Computed values

Crystal & Space group & Theory & Elastic constant C11 [GPa] & Elastic constant C12 [GPa] & Elastic constant C13 [GPa] & Elastic constant C22 [GPa] & Elastic constant C23 [GPa] & Elastic constant C33 [GPa] \\
\hline
YNi6Al6 & #71 & r2SCAN & 292 & 73.8 & 81.3 & 332 & 62.0 & 306 \\